Computed values

compound	space group	case	functional	remark	result
Nb3Si5C8	P3m1	-	DFT-HSE06	-	electronic DOS in a window of about ±0.4 eV centered on the Fermi energy 0.250 states/eV per atom
Fe5Co2Ni	R3m	-	DFT-HSE06	-	electronic DOS in a window of about ±0.2 eV centered on the Fermi energy 0.217 states/eV per atom; electron spin polarization in an energy window around E_F 6.50 %; maximum site-projected spin moment 3.312 Bohr magnetons
La2Ni3ZnSb4	P-4m2	+0.5% uniaxial strain along [110]	PET-OMat-S (machine-learned potential)	-	E_strained − E_unstrained 0.137 meV atom⁻¹; tension-positive uniaxial stress 0.391 GPa
PbSiGe6	I-4	-2.25% biaxial strain in the (110) plane, other dimensions held	DFT-r2SCAN	doubtful: the gap is so narrow that the bands may be crossed or inverted	calculated band gap 0.04 eV